Task: estimate the r²SCAN molecular dynamics result for the recoil ejection of Si(NH2) from the surface of β-Si3N4(10-10) surface with 4.5 NH2/nm² and 4.5 NH/nm² (Si(NH2) recoiling as a unit along the outward normal, bound to the surface by 3 Si–N bonds, its Si initially 2.23 Å below the uppermost atom, 1.32 nm² supercell at 0 K) (remark: not checked against measurements).
Answer: est. post-escape outward K.E. of Si(NH2) (recoil energy 18.95 eV) 1.87 eV